Calculations on the neutral radium vacancy (V_Ra) in Ra2ZrO4 (I4/mmm) (35-atom cell) with r2SCAN yield a cell spin magnetic moment of 2 μ_B and a largest local magnetic moment (spin contribution) of 0.221 μ_B.

With PET-OMat-S (machine-learned potential), we obtain for Zr4NbC4 (I4/m) an arithmetic mean of the Voigt and Reuss shear moduli of 135.0 GPa, a Hill-averaged Young's modulus of 325.2 GPa, a second-order elastic constant C11 of 378.6 GPa, a second-order elastic constant C12 of 81.44 GPa, a second-order elastic constant C13 of 89.61 GPa and a second-order elastic constant C33 of 369.8 GPa.

With r2SCAN, we obtain for the neutral palladium vacancy (V_Pd) in Sr2Pd3Ge (R-3m) (24-atom cell, from the pure elements) an E_f of 1.56 eV.

With HSE06, we obtain for the (100) surface of TlCuBiCl6 (C2) (10.4 Å film) a mean distance to the closest neighbouring atom of 2.474 angstrom, a z_max − z_min of the slab's atomic positions of 9.709 angstrom and a shortest interatomic contact of 2.220 angstrom.

With LDA, we obtain for GaSiSn2Bi2 (Pm) a mean atomic volume of 24.2 Å3/atom.

Calculations on Pt8Cu3Ag (P-4m2) with MACE-MPA-0 (machine-learned potential) yield a mean atomic volume of 16.7 Å3/atom.

Calculations on a neutral Y-on-Ni antisite (site 1 of 3) in Y2Ni4AuAs3 (P-4m2) (30-atom cell) with r2SCAN yield an avg. 1NN radial relaxation around the defect (+ outward, − inward) of 0.263 angstrom and a maximum atomic displacement in the host lattice of 0.265 angstrom.

Calculations on the (100) surface of Pb2FeTaO6 (I4/m) (8.4 Å film) with HSE06 (remark: not the ground state) yield a largest local magnetic moment (spin contribution) of 4.171 μ_B.

With SevenNet-0 (machine-learned potential), we obtain for substitutional zirconium on the lanthanum site (Zr_La) in La2IrIn8 (Cmmm) (1 in 6) a substitution energy E_sub of 1.16 eV.

With r2SCAN, we obtain for substitutional iridium on the rhodium site (Ir_Rh) (8-fold site) in Rh3NiZn4 (P4/mmm) (1 in 12) a substitution energy E_sub of 0.50 eV.

With r2SCAN, we obtain for Sn substituting for Nb (site 1 of 4) in Nb6WIr (Amm2) (1 in 24) a density of states within about 0.4 eV of the Fermi energy of 0.634 states/eV per atom.

Calculations on Ti6Si2C (P-62m) with PBEsol yield a mean atomic volume of 13.8 Å3/atom.

With LDA, we obtain for KICl2 (C2/c) (remark: doubtful: it includes the strain energy of another functional's geometry) a formation energy from the elements of -1.31 eV atom⁻¹.

With r2SCAN, we obtain for substitutional lithium on the zinc site (Li_Zn) in MgZnGa (P-6m2) (1 in 12) (remark: doubtful: the cell's symmetry or starting geometry may have kept it from a lower structure) a mean dopant–neighbour distance over the 3 closest atoms of 2.486 angstrom.

Calculations on Ir3Pt2Ni (P-1) with r2SCAN+rVV10 yield a calculated bandgap of 0.00 eV.

With PBEsol, we obtain for the (110) surface of BaSn2Te3 (Pmc2_1) (8.2 Å film) an E_surf of 0.36 J/m^2.